Calculated properties

formula, symmetry, method, result
Ho₂OSeF₂, "P6₃/m, #176", DFT (r2SCAN), F 2p orbital occupancy per atom 5.6; F 2p-band center vs. VBM (occupied states) -5.82 eV
La6YS8, Fm-3m, r2SCAN+rVV10, closest Y–S contact distance 2.78 Å; closest La–S contact distance 2.92 Å
TlBa₇(BO₃)₆, "R-3, #148", DFT (r2SCAN), DOS at the Fermi level (SOC included) 0.37 per eV per atom
NaTl₂MnCl₆, "I4/m, #87", r2SCAN+U+rVV10, E above hull 49 meV per atom; D_calc 4.62 g/cc; E_form (SOC) -1.366 eV/atom